First-principles data

## CHCHCCHO on Cu(111)
rev-vdW-DF2 results
shortest bond from adsorbate C to surface Cu: 1.96 Å
shortest bond from adsorbate O to surface Cu: 2.01 Å
longest C-H bond length within the adsorbate: 1.11 Å
longest C-C bond length within the adsorbate: 1.44 Å
C-O bond length within the adsorbate: 1.28 Å